formula, space group, system, theory, remark, apparent carrier density from the size of the mean Hall coefficient at 295 K [×10²² cm⁻³], Hall mobility at 295 K per nm of mean free path [cm²/(V s)]
YMg2Cu9 intermetallic, "P63/mmc, hexagonal", r2SCAN structure, r²SCAN + Boltzmann transport with a constant mean free path, "this method missed its lab check; the bands' parts of the mean Hall coefficient nearly cancel, so unequal scattering could change even its sign; so anisotropic that a polycrystal's value can lie far from the mean", 8.13, 0.585